AM05 gives CuAlSSe (#9) (P1 ordering, 67% unlike pairs) (remark: doubtful: it includes the strain energy of another functional's geometry) a total-energy difference E − E(ordered I212121) of -4.317 meV atom⁻¹.

BEEF-vdW gives Ag3AuIn8 (#72) (remark: doubtful: it includes the strain energy of another functional's geometry) a formation energy per atom of -0.02 eV/atom.

SCAN predicts that TiPt2Al (#123) ((001) biaxial strain, ε = -3%) (remark: doubtful) has a strain energy of 19.38 meV atom⁻¹.

r²SCAN gives Pt4ZnO8 (#166) (at the lattice parameters of Ni4ZnO8) a DOS near EF (about ±0.4 eV) of 0.484 states/eV per atom.